DFT results

B on C's site next to Si on C's site in 4H-SiC (space group P63mc) (4H polytype, charge 0, spin 1/2, on the quasi-cubic site of C and the quasi-cubic site of C, about C1 symmetry, nucleus: C with 4 Si at 1.88 to 1.89 Å, 3.11 Å from the atom with the most spin) was studied in HSE06 hybrid DFT, where its ¹³C hyperfine tensor eigenvalue with the smallest absolute value equals 16.0 MHz, its principal ¹³C hyperfine coupling constant of intermediate magnitude equals 16.1 MHz, its principal ¹³C hyperfine coupling constant of largest magnitude equals 32.3 MHz and its core-polarization correction to the ¹³C Fermi-contact hyperfine coupling equals -5.57 MHz.
The Al–Sn complex (AlC–SnC) in diamond (C) (charge 0, spin 1/2, about Cs symmetry, nucleus: C with 4 C at 1.48 to 1.59 Å, 2.3 Å from the atom with the most spin, mean of 2 alike) was studied in HSE06 hybrid DFT, where its ¹³C hyperfine tensor eigenvalue with the smallest absolute value equals 31.2 MHz, its principal ¹³C hyperfine coupling constant of intermediate magnitude equals 31.6 MHz, its principal ¹³C hyperfine coupling constant of largest magnitude equals 37.1 MHz and its core-polarization correction to the ¹³C Fermi-contact hyperfine coupling equals -0.92 MHz.